With r²SCAN, we obtain for a (110)-oriented PbZn surface (Pm-3m, cubic) (7.8 Å film) a density of states within about 0.2 eV of the Fermi level of 0.498 states/eV per atom.

With GGA-PBEsol, we obtain for a (11-20)-oriented Lu surface (P6_3/mmc, hexagonal) (5.3 Å film) a density of states within about 0.2 eV of the Fermi level of 1.913 states/eV per atom.